Task: estimate the HSE result for a stack of monoclinic HfO2(010) between TiN(001) electrodes (interface number 2) (remark: one small model of the interface; this method failed its lab check on electron barriers).
Answer: E_F − E_VBM of the oxide 4.63 eV

Q: What does LAK give for a TiN(001)/a-ZrO₂/TiN(001) stack with 5.2 additional O atoms per nm² (interface number 1) (remark: one small model of the interface; the same calculation in HSE06 failed its lab check on electron barriers)?
A: The E_F − E_VBM of the oxide is 2.32 eV.